Calculated properties

Q: What does M06-SX give for IrAl<sub>3</sub> [P-3m1] (remark: doubtful)?
A: The average Fermi velocity is 7.543 10⁵ m/s.

Task: estimate the PET-MAD-S 1.6 (machine-learned potential) result for SrCa3Pt6Zn2 [R3m].
Answer: polycrystalline transverse sound velocity 2.198 km s⁻¹ and Debye temperature derived from elastic moduli 274.1 K